1. diamond cubic silicon (space group Fd-3m), complex of a substitutional N dopant and a substitutional Ge dopant, charge 0, spin 1/2, about C3v symmetry, nucleus: Si with 4 Si at 2.35 to 2.36 Å, 7.8 Å from the atom with the most spin, mean of 3 alike: DD-PBE0 on HSE06 geometries (remark: sensitive to the k-mesh; rough, as it's sensitive to the k-mesh; the isotropic part lacks core polarization) A_iso(²⁹Si) -6.10 MHz, axial spin-dipolar term b of the ²⁹Si A-tensor (A∥ = a_iso + 2b) -0.26 MHz